Calculations on GdZr4C4N in P4/nmm with r2SCAN yield a bulk modulus of 208 GPa.

Calculations on Ag2AuIn4Sn2 in P-3m1 with r2SCAN yield a bulk modulus of 62 GPa.

Calculations on La2U3O12 in P-3m1 with r2SCAN yield a bulk modulus of 170 GPa.

Calculations on LaRuSi in P4/nmm with r2SCAN yield a bulk modulus of 70 GPa.